Calculated properties

Compound; System; Functional; Remark; Result
gaseous SeI; -; PBE0-D3(BJ); spin-orbit coupling is treated only roughly; "Se-I bond distance, center to ligand 2.440 Å; q_IAO of the central Se -0.10 e; atoms-in-molecules (AIM) charge of the central Se atom -0.04 e"
gaseous SeI2⁻; doublet, anion of: selenium diiodide; ωB97X-D3(BJ); -; "centre-to-ligand Se–I distance 2.681 Å; θ_I-Se-I 143 °"